First-principles data

With DFT (r2SCAN), we obtain for CsMg2Pb2As3 in Pmmm, #47 an electronic density of states near the Fermi level (within about 0.2 eV) of 0.104 states/eV per atom.

Calculations on Cs3TaO4 in Imm2, #44 with DFT (r2SCAN) yield a formation energy per atom of -2.43 eV/atom.